Q: What does PBEsol give for Ge3Si7 [R3m] (+1.5% isotropic strain within the (0001) plane)?
A: The lowest optical-branch frequency at the BZ center (negative for an imaginary mode) is 60.74 cm^-1.

Task: estimate the HISS result for Hf2Mn3Ga [R-3m] (+1% biaxial strain in the (0001) plane).
Answer: cell volume per atom 14.8 Å3/atom

Task: estimate the PET-OMat-S (machine-learned potential) result for CoIn4 [Pm-3m] (remark: without LO-TO splitting).
Answer: highest-frequency Γ mode without LO–TO splitting 270 cm^-1

Q: What does PBEsol give for SrGe2Br5Cl [Cm]?
A: The lowest optical-branch frequency at the BZ center (negative for an imaginary mode) is -58.99 cm^-1, the direction-averaged optical dielectric constant is 4.282 and the directionally averaged long-wavelength refractive index is 2.069.

Task: estimate the PBEsol result for TiCoSi [P4/nmm].
Answer: bulk modulus K 184 GPa

Q: What does PBEsol give for WC-type MoP (+2% biaxial strain parallel to (11-20), zero out-of-plane strain)?
A: The lowest optical-branch frequency at the BZ center (negative for an imaginary mode) is 377.1 cm^-1, the electron-phonon coupling constant λ is 0.287 and the mean free path of electrons at 300 K is 9.807 nm.

Q: What does HSE06 give for EuNiZnAl2 [I4mm]?
A: The C13 is 58.69 GPa, the C33 is 90.75 GPa, the C44 is 38.66 GPa, the maximum spin magnetic moment on a single atom is 6.934 Bohr magnetons, the νH is 0.320 and the polycrystalline longitudinal sound velocity is 4.210 km s⁻¹.

Q: What does PBEsol give for Fr2NaTlF6 [Fm-3m]?
A: The theoretical minimum direct band gap is 3.597 eV.